crystal; symmetry; functional; remark; result
FeBaN3; Pmc21, No. 26; PET-OMat-S (machine-learned potential); without LO-TO splitting; maximum zone-center phonon frequency (no LO-TO splitting) 1883 cm-1
Ga2Si2O7; C2/m, No. 12; DFT (PBEsol); -; enthalpy of formation -2.41 eV atom⁻¹
Pt3Al3Ti2; R-3m, No. 166; r2SCAN meta-GGA; -; "lattice parameter a 5.569 angstrom; c lattice constant 27.22 angstrom; crystal density 10.38 g/cm³; average distance from each atom to its closest neighbor 2.650 angstrom"
PtSrO3; Imma, No. 74; DFT (PBEsol); -; enthalpy of formation -1.55 eV atom⁻¹